Simulation summary

We ran PBE0-D3(BJ)//ωB97X-D3(BJ) on the gas-phase dissociative ionization e⁻ + AlMe2(SMe) → AlMe2 + SMe⁺ (rearranged) + 2 e⁻ (remark: not checked against measurements) and found that its 0 K thermochemical threshold energy is 11.81 eV.
When the reaction Mg-O + NH3 → Mg-NH2 + H-O of one molecule with one Mg-O bond in vitreous CaMgSi$_2$O$_6$ (at one 1.97 Å bond picked for a low product, with the attacked Mg bonded to 4 O, and the leaving O to 1 Si and 2 Mg at angles of 112° and 125° to the bond, with the molecule beside it, before it reacts) is calculated with r²SCAN+rVV10 (remark: a learned potential made the glass; other bonds change too), the Bader effective charge of the Mg being attacked is 1.68 e, the net atomic charge of the leaving O from Bader analysis is -1.64 e, the Bader charge of the nitrogen from the molecule is -1.38 e and the QTAIM charge of the transferred H atom is 0.45 e.
We ran r²SCAN+rVV10 on V_W near the a-HfO$_2$/1L-WS$_2$ interface (distance 3.1 Å from interface 2 into the WS$_2$ monolayer, site bonded to 6 S atoms) (remark: one site in one model; one charge is only metastable; the carrier is trapped on other atoms nearby; not converged with the cell's size; the same calculation in HSE06 missed its lab check) and found that its Fermi level at the -3/-4 charge-state crossover, relative to the monolayer WS$_2$ VBM is 2.05 eV.
We ran RPBE//r²SCAN+rVV10 on the removal of one surface atom as PdBr2(g) on Br-covered Pd(111) at a coverage of 15.3 Br atoms/nm², starting from the clean surface (in-plane supercell area: 0.79 nm2) (remark: not checked against measurements; a rebuilt layer, which a real surface needn't reach; an upper bound; its electronic state is in doubt; r2SCAN+rVV10's magnetism here may be an artefact) and found that its ΔE$_{rem}$ (minimum over sites found, any ligands supplied by the surface) is 1.95 eV.
We ran PBEsol with a finer k-mesh on r²SCAN+rVV10 geometries on a short-circuited Mo(110)/wurtzite ZnO(0001)/Mo(110) capacitor (film of 8 cation planes, bcc Mo electrodes strained to match it, single polarization domain) (remark: the same calculation in HSE06 missed its lab check; an interface reacted; carriers spilled into the film in r2SCAN+rVV10, so barriers and fields reflect a pinned band edge, not the interface) and found that its electron Schottky barrier height with polarization pointing away from the interface is -0.86 eV, its E$_C$ − E$_F$ at the interface that the polarisation points towards is -0.78 eV, its hole Schottky barrier height with polarization pointing away from the interface is 1.57 eV and its hole barrier Φ$_h$ at the interface with positive bound polarization charge is 1.48 eV.
When the reaction Ni(EtCp)2* → Ni(EtCp)* + (EtCp)* on Ni/Si-terminated NiSi(111) precovered with 3.9 CH3 per nm² (1.54 nm² cell) is calculated with harmonic transition-state theory on RPBE//rev-vdW-DF2 (remark: a lower path may have been missed; DFT didn't follow the whole path; may be too fast, as any rise to the separated fragments isn't counted; the reactant is unbound in this method, so this means little), the log10 k$_{fwd}$ (s⁻¹) at 200 °C is -4.3, the log10 k$_{fwd}$ (s⁻¹) at 300 °C is -1.3 and the log10 k$_{fwd}$ (s⁻¹) at 400 °C is 0.8.
We ran ωB97M-V/C-PCM//B3LYP-D4 on the aqueous cleavage of the Si-Ge bond of Si(OH)3-Ge(GeH3)3 (a cluster model of SiGe) by HF2⁻ (3 further explicit waters, etchant at 1 mol/L, associative path) (remark: this method missed its lab check; the change with temperature is unreliable; ωB97M-V's barriers for Ge and SiGe are far above those from measured etch rates) and found that its log10 of the Eyring rate constant per bond (s⁻¹) at 80 °C and 1 M etchant is 3.7.
When an O atom (neighbours Zn at 1.97 Å (which has 4 O), In at 2.23 Å (5 O), In at 2.27 Å (5 O), In at 2.33 Å (6 O); 2.8 Å from the defect) at interstitial H (charge -1; as H on metal; nearest metals In at 1.7 Å, In at 1.8 Å, In at 2.7 Å, Zn at 3.4 Å and Zn at 3.6 Å) in amorphous In-Zn mixed oxide with a molar In-to-Zn ratio of 5:1 is calculated with LAK on r²SCAN geometries (remark: such values missed their lab check; a learned potential made the glass; usually not the lowest form at this charge; the sign means little, as η is near 1), the C_Q(¹⁷O) is 1.46 MHz and the electric-field-gradient (EFG) asymmetry η is 0.94.
We ran PBEsol on the band of the Zr-Cl stretch of Cl bonded to Zr (one mode per cell) at the reacting site before the step O-ZrCl3* + H2O → O-ZrCl2(OH)* + HCl (earlier: ZrCl4 binds at O-H and loses Cl as HCl) on InGaZnO$_4$ (amorphous, surface OH: 6.9 nm⁻²) (slab model with a cell area of 1.2 nm²) (remark: not checked against measurements; one small patch, and a learned potential made the glass; other bonds also changed, which the equation doesn't show) and found that its out-of-plane IR intensity per cell is 48 km/mol.
When Fe on Ga's site next to interstitial F in wurtzite GaN (space group P63mc) (net spin 3 μB at charge +1 and 4 μB at charge 0, in a metastable form at charge 0) is calculated with r²SCAN (remark: the same atoms are lower as another defect; may be a broken-symmetry spin state; the pair isn't bound at some charges; such barriers missed their lab check, and real ones can be far lower), the height of the crossing point above the initial-state minimum in the configuration coordinate diagram, electron capture at q = +1 is 1.01 eV.
When an O atom (bonded to 3 Ga at 1.84 to 1.94 Å) in amorphous In-Ga oxide (In:Ga = 1:1) (defect-free, quenched sample 5) is calculated with HSE06 on r²SCAN geometries (remark: such values missed their lab check; a learned potential made the glass), the C_Q(¹⁷O) is 6.13 MHz.
When tungsten substituting for Al at the Σ11 (113)[1-10] symmetric tilt grain boundary in L1₂ Al$_3$Sc (areal solute density 1.81 atoms/nm²) is calculated with r²SCAN + Landauer transport (remark: this method missed its lab check on pure metals' clean boundaries; may not be converged), the Δγ$_{GB}$ (specific resistance change from the clean GB) is -0.13 fΩ m², the area-specific resistance is 1.60 fΩ m², the mean electron reflectivity is 47.9 % and the areal Landauer conductance is 0.2985 ×10¹⁵ S/m².
We ran r²SCAN on a Si vacancy near the SiO$_2$ interface with fully relaxed (001)-oriented Si$_{0.5}$Ge$_{0.5}$ (Si$_{0.5}$Ge$_{0.5}$ side of interface 2, d = 3.3 Å, NN = 2 Ge + 2 Si) (remark: one site in one model; shallow levels aren't counted; a nearby site is lower; a lower state of another sort isn't counted; includes a wider rearrangement of the stack) and found that its charge state with minimum formation energy at the Si$_{0.5}$Ge$_{0.5}$ VBM is 0.00 e and its stable charge state at the CBM of Si$_{0.5}$Ge$_{0.5}$ is -2 e.
We ran r²SCAN+rVV10 on the band of the umbrella of CH3 bonded to N (mixed with the antisymmetric deformation of CH3 bonded to N; one mode per cell) at the reacting site after the step SiMe3(NMe2) → SiMe3* + NMe2* on bare β-Si3N4(0001) (1.5 nm² cell) (remark: not checked against measurements; the product may have lower forms) and found that its out-of-plane IR intensity per cell is 3.5 km/mol.
When the reaction Rh(hfac)(CO)2* → Rh(hfac)(CO)* + CO* on Rh(111) precovered with 23.5 B per nm² (1.57 nm² cell, hfac: hexafluoroacetylacetonate) is calculated with RPBE//rev-vdW-DF2 (remark: the surface itself rearranges; the layer has a lower arrangement that the search missed; the barrier may be too high, as the path starts above the reactants' lowest state; the search may have missed a lower arrangement of the layer), the forward barrier E$_a$,fwd, referenced to the adsorbed reactant is 0.83 eV.
We ran r²SCAN on a Ga atom (neighbours O at 1.78, 1.83, 1.87 and 1.91 Å; nearest metal Ga at 3.12 Å; 2.39 Å from the defect) at interstitial H (charge +1; as a hydroxyl; nearest metals Ga at 2.4 Å, Ga at 2.5 Å, Ga at 2.5 Å, Zn at 3.0 Å and Ga at 3.1 Å) in amorphous Ga-Zn mixed oxide with a molar Ga-to-Zn ratio of 5:1 (remark: not checked against measurements; a learned potential made the glass; without the cell's charged background, about 0.2 eV higher per unit of positive charge; with the core hole its sign may differ) and found that its initial-state Ga 1s core-level shift (CLS) from the mean Ga binding energy in the defect-free film is 0.26 eV and its ΔE$_B$(Ga 1s, initial state) with respect to the same site in the defect-free cell is 0.54 eV.
When the surface reaction MoI$_4$_ads → MoI$_3$_ads + I_ads on Mo(110) with 10.7 × 10¹⁴ cm⁻² of preadsorbed NH (periodic surface cell of 1.12 square nanometres) is calculated with RPBE//rev-vdW-DF2 (remark: the barrier may be far too high, as the path may not begin at the reactant's lowest pose; the layer rearranges into a higher form than its reference, and a lower one may exist), the transition-state level on the energy profile, with the gas-phase reactant as zero is -0.01 eV.
When interstitial O near the interface of nitrided SiO2 on Si(110) (9.4 Å into the Si from interface 2, bonded to 2 Si at charge 0) is calculated with r²SCAN (remark: one site in one model; shallow levels aren't counted), the thermodynamically stable charge state across the entire band gap of Si is 0.00 e.
We ran HSE06 ΔSCF on r²SCAN+rVV10 geometries on a surface O atom (bonded to H and 3 Y; 0.2 Å above the adsorbate-free surface's top heavy atom) beside reacted acetylacetone (enol) (split into C5H7O2 (on Y) and H (on O)) on Y$_2$O$_3$(111) (bixbyite, clean surface) (at a coverage of 0.52/nm²) (remark: its lab check passed, but had no case like this; other products may be lower) and found that its E$_B$(O 1s) (adsorbate-free surface E$_{vac}$ = 0, calibrated to one experimental line) is 536.48 eV and its binding energy offset of the oxygen 1s photoemission peak from the substrate's own peak is 2.73 eV.
We ran PBEsol on diffusion of the interstitial N along the coincidence interface of tetragonal MoSi2(110) with Ti(0001) (heterointerface cell of 4:9 surface cells at 0.1°, Ti lattice strained to fit by 2.8% and 2.5%) (remark: the same calculation in r2SCAN missed its lab check; an idealized interface; the defect probably lies lower away from the interface) and found that its [-111] migration barrier is 1.25 eV, its in-plane migration barrier perpendicular to [-111] is 1.25 eV, its minimum migration barrier over directions, relative to the bulk value is 0.31 eV and its migration barrier in the easiest direction minus the bulk's, plus the segregation energy is -5.14 eV.
When Be on Cd's site in zinc-blende CdS (space group F-43m) (with the pure elements as reservoirs) is calculated with HSE06 (remark: not checked against measurements), the midgap formation energy is -0.24 eV, the ground-state defect charge for E$_F$ − E$_V$ = E$_g$/2 is 0.00 e, the defect formation energy at the valence band maximum (q = +2) is -0.34 eV and the defect formation energy at the valence band maximum (q = 0) is -0.24 eV.
We ran PBEsol on HSE06 geometries on the iron-gold pair (Fe$_{\mathrm{i}}$–Au$_{\mathrm{Si}}$) in diamond cubic silicon (space group Fd-3m) (charge -1, spin 2, about Cs symmetry, nucleus: Si with 4 Si at 2.34 to 2.41 Å and 1 Fe at 2.57 Å, 2.57 Å from the atom with the most spin) (remark: the ground state is unsure; another electronic state than HSE06's; not a gapped ground state in this method) and found that its net spin within the atom's Voronoi cell is 0.059 electrons.
We ran rev-vdW-DF2 on r²SCAN+rVV10 geometries on the reaction Ge-Ge + H2S → Ge-SH + H-Ge of one molecule with one Ge-Ge bond in vitreous GeSe (at one typical 2.6 Å bond, attacked Ge bonded to 3 Se and 1 Ge, leaving Ge bonded to 2 Se and 1 Ge at 94° and 103° to the bond) (remark: not checked against measurements; a learned potential made the glass; other bonds change too) and found that its insertion energy of the intact molecule from the gas phase to a site beside the bond in the empty glass is 0.72 eV.
When the reaction Hf* + 4 F* + DME(g) → Hf vacancy + HfF4(DME)(g) (DME = 1,2-dimethoxyethane) at a top Hf atom (originally bonded to 6 F) on HfF$_4$(100) (in-plane supercell area: 1.52 nm2) is calculated with r²SCAN+rVV10 (remark: not checked against measurements), the energy change of the overall reaction per etched atom is 2.13 eV.
We ran optB88-vdW//rev-vdW-DF2 on dissociation of adsorbed Si$_3$H$_8$ into SiH$_3$SiHSiH$_3$* and H* on Si-terminated Mo$_5$Si$_3$(110) (remark: the same calculation in rev-vdW-DF2 missed its lab check; it probably has a faster way to split; a reactant or product has no intact minimum) and found that its transition-state level on the energy profile, with the gas-phase reactant as zero is -0.77 eV.
We ran r²SCAN molecular dynamics on the recoil ejection of HfF from the surface of fluorinated monoclinic HfO2(-111), with 18.3 F per nm² (kick along the outward normal to the group HfF as a whole with ligands that it shared with its neighbours, which has 4 Hf-O, 3 Hf-F and 1 F-Hf bonds to the surface and whose Hf lies 2.72 Å below the highest atom, 1.31 nm² cell at 0 K, one trajectory after a recoil of 22.25 eV) (remark: may be off, as the trajectory didn't conserve energy well) and found that its net potential-energy increase ΔE$_p$ after 247.39 fs is 14.61 eV, its net potential-energy increase ΔE$_p$ after 285.38 fs is 13.64 eV, its net potential-energy increase ΔE$_p$ after 327 fs is 14.61 eV and its net potential-energy increase ΔE$_p$ after 367.49 fs is 15.36 eV.
We ran RPBE on Zr diffusion along the Σ7 (21-30)[0001] symmetric tilt grain boundary in hcp Ru (remark: the same calculation in r2SCAN missed its lab check) and found that its energy barrier for migration along [0001] of the pair formed by Zr on a Ru site and a Ru vacancy is 2.59 eV, its energy barrier for migration along [4-510] of the pair formed by Zr on a Ru site and a Ru vacancy is 3.65 eV and its zirconium interstitial or interstitialcy migration barrier in the [4-510] direction is 4.83 eV.
When an N atom (bonded to 2 C and Hf, and to Pt of the surface; one of 3 alike) of intact adsorbed HfCp(NMe2)3 on Pt(111) (clean surface) (at a coverage of 0.94/nm²) is calculated with RPBE ΔSCF on r²SCAN+rVV10 geometries (remark: its lab check passed, but had no case like this), the N 1s BE (vs. E$_F$, one-point calibration to experiment) is 398.79 eV.
When Re solute in OsAl (space group Pm-3m) (rich limits from the elemental reference phases or the onset of spontaneous vacancy formation, neglecting secondary compound phases) is calculated with r²SCAN (remark: this method missed its lab check; this route is in doubt), the activation energy for Os-vacancy-mediated diffusion at equilibrium under Os-rich conditions, referenced to the most stable site is 5.02 eV and the equilibrium activation energy for diffusion by the Os vacancy mechanism, relative to its most stable site (Al-rich limit) is 3.31 eV.
We ran PBEsol on HSE06 geometries on a C dangling bond (backed by three Si, a C adatom over a second-layer C) with added H (charge +2; 0.5 Å into the amorphous SiO2 from the interface at the Si face (0001) of 4H-SiC; nearest its centre are C at 0.5 Å, H at 0.5 Å and C at 2.0 Å) in a stack of SiO2 on the polar faces of 4H-SiC (model 2) (remark: atoms' shifts narrowly missed their lab check; one small model of the interface; the defect has rebonded away from its first site) and found that its defect-induced initial-state C 1s core-level shift for one atom 0.5 Å from the defect center is 2.03 eV, its defect-induced initial-state C 1s core-level shift for one atom 2.0 Å from the defect center is 3.38 eV, its mean defect-induced chemical shift of the silicon 2p binding energy (initial state, 2 atoms at 2.2 Å from the defect centre) is 1.48 eV, its defect-induced initial-state Si 2p core-level shift for one atom 2.7 Å from the defect center is 1.80 eV, its initial-state ΔBE(O 1s) due to the defect (single atom, lower ΔBE of 2 site types 3.3 Å from defect center) is 0.67 eV and its defect-induced initial-state O 1s binding-energy shift averaged over 2 atoms 3.3 Å from the defect center (higher-valued of 2 site types at that distance) is 0.82 eV.
We ran LC-ωPBE-D3(BJ)/SMD//B3LYP-D4 with no outer waters on the aqueous conversion of [Mn(C2H5O7P2)(H2O)4]⁻ (octahedral, sextet, ligand bound by 2 phosphoryl O, protonated at alcohol O and phosphoryl O) to [Mn(C2H5O7P2)(H2O)2]⁻ (square pyramidal, sextet, ligand bound by 3 phosphoryl O, protonated at alcohol O and phosphoryl O) (balanced by liquid water; ligand, in any protonation state: 1-hydroxyethane-1,1-diphosphonate) (remark: not checked against measurements) and found that its standard-state Gibbs free energy change (25 °C) is 4.8 kJ/mol.
We ran transition-state theory on r²SCAN+rVV10 on one NO molecule in amorphous SiO2 of ordinary density, built by bond switching (at one cell's bottleneck, in a ring of 7 Si and 7 O atoms, centred 2.33 Å from the nearest atom of the undisturbed glass, closest contact N to O 2.56 Å) (remark: not checked against measurements; the glass is a bond-switching model; the search can miss sites where the gas takes an electron or reacts; uncertain by an order of magnitude or more; a real film may be far more permeable) and found that its common logarithm of that cell's permeation coefficient in mol/(m s Pa) for a dilute gas at 25 °C is -22.8, its common logarithm of that cell's permeation coefficient in mol/(m s Pa) for a dilute gas at 200 °C is -20.1, its common logarithm of that cell's permeation coefficient in mol/(m s Pa) for a dilute gas at 400 °C is -18.7 and its common logarithm of that cell's permeation coefficient in mol/(m s Pa) for a dilute gas at 900 °C is -17.1.